Computed values

[GFN1-xTB (tight binding)] 3C-SiC, +2% uniaxial strain along [001]: energy relative to the unstrained cell = 3.451 meV/atom, uniaxial stress, positive in tension = 4.958 GPa
[HSEsol] cinnabar-type HgSe, +2.25% biaxial strain in the (0001) plane: calculated band gap = 1.25 eV [lab value: unstrained HgSe (F-43m): band gap = 0.0 eV (zero-gap material)]
[DFT (PBE)] Hf1 N5 Zr4 (R-3m), +3% uniaxial strain along [0001], other dimensions held (remark: doubtful): energy relative to the unstrained cell = 12.91 meV/atom
[DFT (r2SCAN)] beta-Sn3N4 (P63/m): energy of formation = 0.21 eV per atom
[B3LYP] B2 N1 P1 (P3m1): calculated smallest direct gap = 2.579 eV
[DFT (PBE)] Ba1 O6 Sr1 Zr2 (P4/mmm), -2.4% biaxial strain in the (110) plane, other dimensions held: calculated smallest direct gap = 3.451 eV
[DFT (PBEsol)] Br1 Cs2 I5 Sn1 (I4mm): energy of formation = -1.19 eV per atom
[B3LYP] Ge1 Mg1 O6 Y2 (P4/mmm), on the lattice of MgLa2GeO6: calculated band gap = 4.48 eV